| crystal | space group | method | result |
|---|---|---|---|
| Sn2BaRaO6 | #187 | r2SCAN meta-GGA | maximum eigenvalue of the hole effective-mass tensor 13.67 mₑ; energy separation between the highest and second-highest valence bands at the VBM k-point 0.08 eV; minimum energy separation to the next conduction band for states near the CBM 0.73 eV; smallest separation ΔE_min to the next band for near-edge hole states 0.00 eV; energy separation between the CBM and the opposite-spin conduction band edge 0.00 eV; depth of the highest opposite-spin valence state below the valence band maximum 0.00 eV |
| Si2HI | P3m1 | r²SCAN+rVV10 | maximum eigenvalue of the hole effective-mass tensor 3.79 mₑ; energy separation between the highest and second-highest valence bands at the VBM k-point 0.00 eV; minimum energy separation to the next conduction band for states near the CBM 0.59 eV; smallest separation ΔE_min to the next band for near-edge hole states 0.00 eV; energy separation between the CBM and the opposite-spin conduction band edge 0.00 eV; depth of the highest opposite-spin valence state below the valence band maximum 0.00 eV |
| Ta2CdBi2O9 | #139 | r2SCAN meta-GGA | maximum eigenvalue of the hole effective-mass tensor 36.09 mₑ; energy separation between the highest and second-highest valence bands at the VBM k-point 0.48 eV; minimum energy separation to the next conduction band for states near the CBM 0.60 eV; smallest separation ΔE_min to the next band for near-edge hole states 0.33 eV |
| HfCuNaSe2S | #63 | r2SCAN meta-GGA | maximum eigenvalue of the hole effective-mass tensor 4.67 mₑ; energy separation between the highest and second-highest valence bands at the VBM k-point 0.35 eV; minimum energy separation to the next conduction band for states near the CBM 0.06 eV; smallest separation ΔE_min to the next band for near-edge hole states 0.27 eV; energy separation between the CBM and the opposite-spin conduction band edge 0.00 eV; depth of the highest opposite-spin valence state below the valence band maximum 0.00 eV |